| compound | space group | case | method | result |
|---|---|---|---|---|
| BaCuTe₃Y(001) surface | Cmcm, #63 | terminated by a half-occupied layer of BaCuTe over Te | r2SCAN+rVV10 | out-of-plane displacement of outer copper atoms (positive away from the slab centre) -0.54 angstrom; out-of-plane displacement of outer barium atoms (positive away from the slab centre) -0.58 angstrom; out-of-plane displacement of outer tellurium atoms (positive away from the slab centre) 0.23 angstrom |
| L12 Pt₃Sc(110) surface | - | terminated by ScPt over 2 Pt | DFT-r2SCAN | WF 3.63 eV |